formula	system	functional	transition-state Bader charge of the reacting Mo atom [e]
Mo(110)-(2×1)-O (0.5 ML, threefold hollow sites)	reaction H2 → H* + H* (on the surface's metal atoms), A = 1.12 nm² per cell	r2SCAN+rVV10	0.52